Simulation summary

* C$_{14}$H$_{14}$N$_4$O$_4$ (P-1): r2SCAN+D3(BJ) (remark: doubtful) mean electron mass 3.70 electron masses
* C$_3$H$_{12}$AlN (R3m), P = 3 GPa: DFT-LDA mean electron mass 1.79 electron masses
* BaLi4Sb2 (R-3m): r²SCAN mean electron mass 0.39 electron masses
* CCl$_3$F$_3$Ge (C2/m): DFT-LDA mean electron mass 3.26 electron masses